{"formula": "CuAl", "sg": "C2/m", "case": "chemical (antisite) disorder, S_LRO = 0.76, versus 1 for the ordered crystal and 0 for random site occupancy, static ions, orientational average", "xc": "LDA + Kubo-Greenwood on PBEsol geometries", "remark": "not checked against measurements", "residual resistivity [μΩ cm]": 24.0}
{"formula": "OsAl", "sg": "Pm3̄m", "case": "aluminum atoms randomly occupying osmium lattice sites, 12% of Os sites, equivalent to 6.1 per 100 total lattice sites, no thermal vibrations, isotropic average", "xc": "PBEsol + Kubo-Greenwood", "remark": "not checked against measurements; spin-orbit coupling, which is left out, would probably raise it", "residual resistivity [μΩ cm]": 61.3, "residual resistivity per defect concentration [μΩ cm per % of sites]": 10}
{"formula": "IrSi", "sg": "Pnma", "case": "vacancies created by randomly removing Si atoms, 6% of Si sites, equivalent to 3.0 per 100 total lattice sites, no thermal vibrations, isotropic average", "xc": "LDA + Kubo-Greenwood on PBEsol geometries", "remark": "not checked against measurements; part may come from the host's own distortion; a cell changed shape, which a film might not allow", "residual resistivity [μΩ cm]": 188, "residual resistivity per defect concentration [μΩ cm per % of sites]": 63}
{"formula": "CuAl₂", "sg": "I4/mcm", "case": "chemical (antisite) disorder, S_LRO = 0.51, versus 1 for the ordered crystal and 0 for random site occupancy, static ions, orientational average", "xc": "LDA + Kubo-Greenwood on PBEsol geometries", "remark": "not checked against measurements; the lattice partly rebuilt itself on relaxing; a cell changed shape, which a film might not allow", "residual resistivity [μΩ cm]": 34.1}
{"formula": "structurally amorphous Mo₃Al", "case": "prepared by melt quenching, static atoms", "xc": "LDA + Kubo-Greenwood on PBEsol geometries", "remark": "the same calculation in r2SCAN missed its lab check on glasses; a learned potential made the glass", "residual resistivity [μΩ cm]": 129}
{"formula": "W₂N", "sg": "I4₁/amd", "case": "oxygen atoms randomly occupying nitrogen lattice sites, 19% of N sites, equivalent to 6.2 per 100 total lattice sites, no thermal vibrations, isotropic average", "xc": "PBEsol + Kubo-Greenwood", "remark": "not checked against measurements", "residual resistivity [μΩ cm]": 34.9, "residual resistivity per defect concentration [μΩ cm per % of sites]": 5.6}
{"formula": "IrAl", "sg": "Pm3̄m", "case": "iridium atoms randomly occupying aluminum lattice sites, 6% of Al sites, equivalent to 2.8 per 100 total lattice sites, no thermal vibrations, isotropic average", "xc": "PBEsol + Kubo-Greenwood", "remark": "not checked against measurements; spin-orbit coupling, which is left out, would probably raise it; a cell changed shape, which a film might not allow", "residual resistivity [μΩ cm]": 124, "residual resistivity per defect concentration [μΩ cm per % of sites]": 44}
{"formula": "WSi₂", "sg": "I4/mmm", "case": "O atoms randomly occupying interstitial sites, concentration of 12.2 per 100 host sites, no thermal vibrations, isotropic average", "xc": "r2SCAN + Kubo-Greenwood on PBEsol geometries", "remark": "not checked against measurements; the true value may be far higher, owing to localization; the host has few or slow carriers, so it may be off severalfold", "residual resistivity [μΩ cm]": 797, "residual resistivity per defect concentration [μΩ cm per % of sites]": 65}
{"formula": "structurally amorphous Rh₂₀Al₈₀", "case": "prepared by melt quenching, static atoms", "xc": "r2SCAN + Kubo-Greenwood on PBEsol geometries", "remark": "this method missed its lab check on glasses; a learned potential made the glass", "residual resistivity [μΩ cm]": 137}
{"formula": "Ni5Al3", "sg": "Cmmm", "case": "randomly placed Al atoms on Ni sites, 6.2 per 100 lattice sites, or 10% of the Ni sites, atoms at rest, averaged over directions", "xc": "PBEsol + Kubo-Greenwood", "remark": "not checked against measurements; may be somewhat high, as the method gives the perfect crystal a resistivity too", "residual resistivity [μΩ cm]": 43.6, "residual resistivity per defect concentration [μΩ cm per % of sites]": 7.0}
{"formula": "Al3Ti", "sg": "I4/mmm", "case": "randomly placed Al atoms on Ti sites, D022 structure, 6.2 per 100 lattice sites, or 25% of the Ti sites, atoms at rest, averaged over directions", "xc": "LDA + Kubo-Greenwood on PBEsol geometries", "remark": "not checked against measurements", "residual resistivity [μΩ cm]": 116, "residual resistivity per defect concentration [μΩ cm per % of sites]": 19}
{"formula": "TiSi", "sg": "Pnma", "case": "chemical (antisite) disorder, S_LRO = 0.50, versus 1 for the ordered crystal and 0 for random site occupancy, static ions, orientational average", "xc": "LDA + Kubo-Greenwood on PBEsol geometries", "remark": "not checked against measurements; run without spin, though such a defect may be magnetic; the lattice partly rebuilt itself on relaxing; a cell changed shape, which a film might not allow", "residual resistivity [μΩ cm]": 186}
{"formula": "TiSi2", "sg": "Fddd", "case": "randomly placed C atoms on Si sites, 11.9 per 100 lattice sites, or 18% of the Si sites, atoms at rest, averaged over directions", "xc": "PBEsol + Kubo-Greenwood", "remark": "not checked against measurements; the lattice partly rebuilt itself on relaxing", "residual resistivity [μΩ cm]": 164, "residual resistivity per defect concentration [μΩ cm per % of sites]": 14}
{"formula": "Al3Ni", "sg": "Pnma", "case": "randomly placed Al atoms on Ni sites, 6.2 per 100 lattice sites, or 25% of the Ni sites, atoms at rest, averaged over directions", "xc": "r2SCAN + Kubo-Greenwood on PBEsol geometries", "remark": "not checked against measurements; many defects may have changed form on relaxing; a cell changed shape, which a film might not allow", "residual resistivity [μΩ cm]": 46.3, "residual resistivity per defect concentration [μΩ cm per % of sites]": 7.4}
{"formula": "Mo", "sg": "Im3̄m", "case": "B atoms randomly occupying interstitial sites, concentration of 3.0 per 100 host sites, no thermal vibrations, isotropic average", "xc": "LDA + Kubo-Greenwood on PBEsol geometries", "remark": "not checked against measurements", "residual resistivity [μΩ cm]": 16.1, "residual resistivity per defect concentration [μΩ cm per % of sites]": 5.4}
{"formula": "Co", "sg": "P6₃/mmc", "case": "phosphorus atoms randomly occupying cobalt lattice sites, 6.2 for every 100 sites of the host lattice, starting from ferromagnetic order, stationary atoms, mean over transport directions, conductivities of both spins summed", "xc": "LDA + Kubo-Greenwood on PBEsol geometries", "remark": "not checked against measurements; spin mixing could raise it; functionals differ widely on it", "residual resistivity [μΩ cm]": 43.5, "residual resistivity per defect concentration [μΩ cm per % of sites]": 7.0}
{"formula": "NiSi₂", "sg": "Fm3̄m", "case": "nickel atoms randomly occupying silicon lattice sites, 9% of Si sites, equivalent to 5.8 per 100 total lattice sites, no thermal vibrations, isotropic average", "xc": "r2SCAN + Kubo-Greenwood on PBEsol geometries", "remark": "not checked against measurements; over 15% unsure, as the sampled cells differ", "residual resistivity [μΩ cm]": 55.3, "residual resistivity per defect concentration [μΩ cm per % of sites]": 9.5}
{"formula": "NiSi", "sg": "Pnma", "case": "chemical (antisite) disorder, S_LRO = 0.90, versus 1 for the ordered crystal and 0 for random site occupancy, static ions, orientational average", "xc": "PBEsol + Kubo-Greenwood", "remark": "not checked against measurements", "residual resistivity [μΩ cm]": 59.3}
{"formula": "Al₂Y", "sg": "Fd3̄m", "case": "aluminum atoms randomly occupying yttrium lattice sites, 18% of Y sites, equivalent to 5.9 per 100 total lattice sites, no thermal vibrations, isotropic average", "xc": "PBEsol + Kubo-Greenwood", "remark": "not checked against measurements", "residual resistivity [μΩ cm]": 91.6, "residual resistivity per defect concentration [μΩ cm per % of sites]": 16}
{"formula": "structurally amorphous Pt₂Si", "case": "prepared by melt quenching, static atoms", "xc": "PBEsol + Kubo-Greenwood", "remark": "the same calculation in r2SCAN missed its lab check on glasses; even the perfect host changes shape in PBEsol, so it may not keep this structure; a learned potential made the glass", "residual resistivity [μΩ cm]": 159}
{"formula": "Al4Ca", "sg": "I4/mmm", "case": "randomly placed Al vacancies, 6.0 per 100 lattice sites, or 8% of the Al sites, atoms at rest, averaged over directions", "xc": "r2SCAN + Kubo-Greenwood on PBEsol geometries", "remark": "not checked against measurements; the lattice partly rebuilt itself on relaxing; a cell changed shape, which a film might not allow", "residual resistivity [μΩ cm]": 72.5, "residual resistivity per defect concentration [μΩ cm per % of sites]": 12}
{"formula": "TaN", "sg": "Fm3̄m", "case": "hydrogen atoms randomly occupying nitrogen lattice sites, 6% of N sites, equivalent to 2.9 per 100 total lattice sites, no thermal vibrations, isotropic average", "xc": "r2SCAN + Kubo-Greenwood on PBEsol geometries", "remark": "not checked against measurements; may be somewhat high, as the method gives the perfect crystal a resistivity too; the perfect host distorts too; part may come from the host's own distortion", "residual resistivity [μΩ cm]": 65.8, "residual resistivity per defect concentration [μΩ cm per % of sites]": 23}
{"formula": "structurally amorphous Rh₂Si", "case": "prepared by melt quenching, static atoms", "xc": "PBEsol + Kubo-Greenwood", "remark": "the same calculation in r2SCAN missed its lab check on glasses; a learned potential made the glass", "residual resistivity [μΩ cm]": 142}
{"formula": "Mo3Si", "sg": "Pm-3n", "case": "antisite disorder, long-range order parameter 0.50, where 1 is ordered and 0 random, atoms at rest, averaged over directions", "xc": "PBEsol + Kubo-Greenwood", "remark": "not checked against measurements", "residual resistivity [μΩ cm]": 101}
{"formula": "PdAl", "sg": "P213", "case": "randomly placed Pd vacancies, 6.2 per 100 lattice sites, or 12% of the Pd sites, atoms at rest, averaged over directions", "xc": "LDA + Kubo-Greenwood on PBEsol geometries", "remark": "not checked against measurements", "residual resistivity [μΩ cm]": 48.3, "residual resistivity per defect concentration [μΩ cm per % of sites]": 7.7}
{"formula": "Cu", "sg": "Fm3̄m", "case": "silicon atoms randomly occupying copper lattice sites, concentration of 12.0 per 100 host sites, no thermal vibrations, isotropic average", "xc": "r2SCAN + Kubo-Greenwood on PBEsol geometries", "remark": "not checked against measurements", "residual resistivity [μΩ cm]": 28.5, "residual resistivity per defect concentration [μΩ cm per % of sites]": 2.4}
{"formula": "RuAl", "sg": "Pm3̄m", "case": "vacancies created by randomly removing Ru atoms, 24% of Ru sites, equivalent to 11.8 per 100 total lattice sites, no thermal vibrations, isotropic average", "xc": "r2SCAN + Kubo-Greenwood on PBEsol geometries", "remark": "not checked against measurements", "residual resistivity [μΩ cm]": 75.2, "residual resistivity per defect concentration [μΩ cm per % of sites]": 6.4}
{"formula": "Ru₂Al₃", "sg": "I4/mmm", "case": "chemical (antisite) disorder, S_LRO = 0.50, versus 1 for the ordered crystal and 0 for random site occupancy, static ions, orientational average", "xc": "LDA + Kubo-Greenwood on PBEsol geometries", "remark": "not checked against measurements; run without spin, though such a defect may be magnetic; a cell changed shape, which a film might not allow", "residual resistivity [μΩ cm]": 235}
{"formula": "HfN", "sg": "Fm3̄m", "case": "vacancies created by randomly removing N atoms, 24% of N sites, equivalent to 12.0 per 100 total lattice sites, no thermal vibrations, isotropic average", "xc": "PBEsol + Kubo-Greenwood", "remark": "not checked against measurements", "residual resistivity [μΩ cm]": 133, "residual resistivity per defect concentration [μΩ cm per % of sites]": 11}
{"formula": "Al₂Sc", "sg": "Fd3̄m", "case": "vacancies created by randomly removing Sc atoms, 18% of Sc sites, equivalent to 5.9 per 100 total lattice sites, no thermal vibrations, isotropic average", "xc": "r2SCAN + Kubo-Greenwood on PBEsol geometries", "remark": "not checked against measurements", "residual resistivity [μΩ cm]": 91.8, "residual resistivity per defect concentration [μΩ cm per % of sites]": 16}
{"formula": "YAl", "sg": "Cmcm", "case": "yttrium atoms randomly occupying aluminum lattice sites, 12% of Al sites, equivalent to 6.2 per 100 total lattice sites, no thermal vibrations, isotropic average", "xc": "PBEsol + Kubo-Greenwood", "remark": "not checked against measurements; even the perfect host changes shape in PBEsol, so it may not keep this structure; a cell changed shape, which a film might not allow", "residual resistivity [μΩ cm]": 152, "residual resistivity per defect concentration [μΩ cm per % of sites]": 24}
{"formula": "MoSi2", "sg": "I4/mmm", "case": "randomly placed P atoms on Si sites, 5.8 per 100 lattice sites, or 9% of the Si sites, atoms at rest, averaged over directions", "xc": "LDA + Kubo-Greenwood on PBEsol geometries", "remark": "not checked against measurements; over 15% unsure, as the sampled cells differ; the extrapolation to zero broadening is over 20% unsure; the host has few or slow carriers, so it may be off severalfold", "residual resistivity [μΩ cm]": 38.1, "residual resistivity per defect concentration [μΩ cm per % of sites]": 6.5}